{"compound": "FeCo6Pt7", "space_group": "P4/mmm", "system": "-1.5% biaxial strain in the (001) plane", "method": "DFT (PBE)", "magnetic moment [μB/atom]": 1.20}
{"compound": "trigonal SnVSe₄", "space_group": "P-3m1", "system": "-2.4% (0001) biaxial strain", "method": "PBE+D3(BJ)", "magnetic moment [μB/atom]": 0.18}
{"compound": "monoclinic Sn₂Mn₃V₃", "space_group": "Pm", "system": "[010] axis strained uniaxially by +2%", "method": "DFT (PBEsol)", "remark": "doubtful", "magnetic moment [μB/atom]": 0.50}
{"compound": "monoclinic IrMn₄Li₇O₁₂", "space_group": "C2", "method": "hybrid DFT (HSE06)", "magnetic moment [μB/atom]": 0.58}